When tetragonal Ti4H3 (No. 115) is calculated with DFT-r2SCAN, the net magnetic moment μ is 0.00 μB/atom.
When hexagonal CdZn7 (No. 187) is calculated with DFT-r2SCAN, the net magnetic moment μ is 0.00 μB/atom.